- Sn2Ge2STeSe2 [Pm, monoclinic]: PBE0 (remark: doubtful: it includes the strain energy of another functional's geometry) enthalpy of mixing ΔH_mix from the Pm end members Sn2Ge2SSe3 and Sn2Ge2STe3 -3.704 meV per atom